cubic perovskite NbSrO3, +1% uniaxial strain along [001]; DFT (PBEsol); energy relative to the unstrained cell: 1.066 meV/atom; uniaxial stress, positive in tension: 2.901 GPa
ordered Ga0.75Al0.25P (space group R3m, #160), +4.5% shear strain between [1-100] and [11-20]; GFN1-xTB (tight binding); energy relative to the unstrained cell: 5.950 meV/atom; shear stress: 1.913 GPa
ordered Na0.5Li0.5Cl (space group P4/mmm, #123), -3% biaxial strain in the (001) plane; DFT (PBE); energy relative to the unstrained cell: 7.852 meV/atom; mean in-plane stress, positive in tension: -2.124 GPa
alpha-SnO, -2% biaxial strain in the (001) plane; rVV10; energy relative to the unstrained cell: 7.532 meV/atom; mean in-plane stress, positive in tension: -3.297 GPa
ZrHfCSe (space group R3m, #160), +1.2% biaxial strain in the (0001) plane; DFT (PBEsol); energy relative to the unstrained cell: 4.316 meV/atom; mean in-plane stress, positive in tension: 3.644 GPa
Cu2In2Se3S (space group C2), +1.6% uniaxial strain along [010]; SevenNet-l3i5+D3(BJ) (machine-learned potential); energy relative to the unstrained cell: 0.583 meV/atom; uniaxial stress, positive in tension: 0.517 GPa
ordered PbHf0.5Ti0.5O3 (space group Fm-3m, #225), +2.25% biaxial strain in the (001) plane; DFT (PBEsol); energy relative to the unstrained cell: 13.44 meV/atom; mean in-plane stress, positive in tension: 7.375 GPa
ordered Mg0.375Cd0.125Zn0.5O (space group Pm, #6), -1.2% biaxial strain in the (001) plane; DFT (PBE); energy relative to the unstrained cell: 2.064 meV/atom; mean in-plane stress, positive in tension: -1.961 GPa
AlYO3 (space group R-3c, #167), +2% biaxial strain in the (0001) plane; PET-MAD-S 1.6 (machine-learned potential); energy relative to the unstrained cell: 12.42 meV/atom; mean in-plane stress, positive in tension: 9.508 GPa
CdCl2 (space group R-3m), +1.5% uniaxial strain along [1-100], other dimensions held; PET-OMat-S+D3(BJ) (machine-learned potential); energy relative to the unstrained cell: 0.890 meV/atom; uniaxial stress, positive in tension: 0.751 GPa
Ge3Si8C (space group Cm, #8), -1.5% uniaxial strain along [100]; GFN1-xTB (tight binding); energy relative to the unstrained cell: 0.842 meV/atom; uniaxial stress, positive in tension: -0.794 GPa
BiTeI, sheet, +1.5% biaxial strain in its plane; PET-OMAD-S (machine-learned potential); energy relative to the unstrained cell: 2.248 meV/atom; mean in-plane stress, positive in tension: 0.428 N/m
La2TiO5 (space group Pnma), +2% biaxial strain in the (001) plane; PET-MAD-S 1.6 (machine-learned potential); energy relative to the unstrained cell: 5.807 meV/atom; mean in-plane stress, positive in tension: 2.914 GPa
delafossite CuTaN2 (space group R-3m), +1.2% biaxial strain in the (0001) plane; DFT (PBEsol); energy relative to the unstrained cell: 3.697 meV/atom; mean in-plane stress, positive in tension: 4.586 GPa
NbSi5C6 (space group P3m1, #156), +0.8% biaxial strain in the (0001) plane; PET-OMat-S (machine-learned potential); energy relative to the unstrained cell: 1.921 meV/atom; mean in-plane stress, positive in tension: 3.413 GPa
SnSi2O6 (space group C222, #21), +1.5% biaxial strain in the (001) plane; PET-OMat-S (machine-learned potential); energy relative to the unstrained cell: 2.127 meV/atom; mean in-plane stress, positive in tension: 1.422 GPa
ordered Ga0.25Al0.75P0.25As0.75 (space group Cm, #8), +0.8% uniaxial strain along [010]; GFN1-xTB (tight binding); energy relative to the unstrained cell: 0.358 meV/atom; uniaxial stress, positive in tension: 0.651 GPa
Bi2Mg2Sr (space group P-3m1, #164), +2.4% uniaxial strain along [11-20], other dimensions held; DFT (PBEsol); energy relative to the unstrained cell: 3.492 meV/atom; uniaxial stress, positive in tension: 1.580 GPa
PtKS6I (space group P312, #149), -0.75% biaxial strain in the (10-10) plane; DFT (PBEsol); energy relative to the unstrained cell: 0.382 meV/atom; mean in-plane stress, positive in tension: -0.247 GPa
YLuO3 (space group P3m1, #156), -0.5% uniaxial strain along [11-20]; AM05; energy relative to the unstrained cell: 0.065 meV/atom; uniaxial stress, positive in tension: -0.309 GPa
ordered Al0.75Ga0.25Sb (space group P-43m, #215), -2% biaxial strain in the (001) plane; PET-OMAD-S (machine-learned potential); energy relative to the unstrained cell: 5.620 meV/atom; mean in-plane stress, positive in tension: -1.594 GPa
AlBN2 (space group Cm), +0.8% biaxial strain in the (100) plane; DFT (PBEsol); energy relative to the unstrained cell: 1.875 meV/atom; mean in-plane stress, positive in tension: 4.339 GPa
Si4GeC3 (space group P-43m, #215), -2% uniaxial strain along [111]; r2SCAN meta-GGA; energy relative to the unstrained cell: 5.480 meV/atom; uniaxial stress, positive in tension: -6.929 GPa
Bi3SbTe6 (space group R3m, #160), -1.6% biaxial strain in the (0001) plane; PBE+D3(BJ); energy relative to the unstrained cell: 3.551 meV/atom; mean in-plane stress, positive in tension: -1.089 GPa
NbFeSe4 (space group Cm, #8), +1% biaxial strain in the (100) plane; DFT-LDA (remark: doubtful: it includes the strain energy of another functional's geometry); energy relative to the unstrained cell: 3.516 meV/atom
CoNi3B2 (space group C2), -3.6% biaxial strain in the (100) plane; MACE-MPA-0 (machine-learned potential); energy relative to the unstrained cell: 26.90 meV/atom; mean in-plane stress, positive in tension: -13.71 GPa
CdHgSe2 (space group P3m1), +2.4% uniaxial strain along [1-100]; PET-OMAD-S (machine-learned potential); energy relative to the unstrained cell: 2.014 meV/atom; uniaxial stress, positive in tension: 0.968 GPa
CSi3 (space group P3m1, #156), +5.4% shear strain between [0001] and [1-100]; PET-OMAD-S (machine-learned potential); energy relative to the unstrained cell: 9.074 meV/atom; shear stress: 3.552 GPa
ordered Mg0.4Zn0.6O (space group Imm2, #44), +2% uniaxial strain along [100], other dimensions held; rigid-ion Morse (force field); energy relative to the unstrained cell: 2.994 meV/atom; uniaxial stress, positive in tension: 3.992 GPa
HfZrO4 (space group Pc), +1% biaxial strain in the (010) plane, other dimensions held; DFT (PBEsol); energy relative to the unstrained cell: 2.791 meV/atom; mean in-plane stress, positive in tension: 3.920 GPa
ordered In0.25Ga0.25Al0.5As0.25Sb0.75 (space group Pm, #6), +2% uniaxial strain along [010], other dimensions held; DFT (PBEsol); energy relative to the unstrained cell: 3.141 meV/atom; uniaxial stress, positive in tension: 1.764 GPa
Zr3Cu4Ge2 (space group P-62m), +2% uniaxial strain along [1-100], other dimensions held; PET-MAD-S 1.6 (machine-learned potential); energy relative to the unstrained cell: 3.735 meV/atom; uniaxial stress, positive in tension: 3.770 GPa